DFT-r2SCAN predicts that Er on La's site in rhombohedral LaAlO3 (space group R-3c) (remark: this charge state isn't settled) has a shortest Er–O bond length, q = +2 of 2.28 angstrom, an off-center displacement of Er (charge state +2) of 0.34 angstrom, a shortest Er–O bond length, q = +1 of 2.37 angstrom and an off-center displacement of Er (charge state +1) of 0.20 angstrom.